Simulation summary

We ran ωB97M-V//ωB97X-D3(BJ) on the gas-phase electron–AsO2Cl collision process yielding the AsO2⁺ fragment ion, a neutral Cl atom and 2 free electrons (remark: not checked against measurements) and found that its thermochemical threshold energy at 0 K is 13.07 eV.

We ran r2SCAN-D4//ωB97X-D3(BJ) on the gas-phase dissociative ionization e⁻ + i-C3F7CN → CF3CFCN⁺ + CF3 + 2 e⁻ (parent molecule: heptafluoroisobutyronitrile) and found that its thermochemical threshold energy at 0 K is 13.28 eV.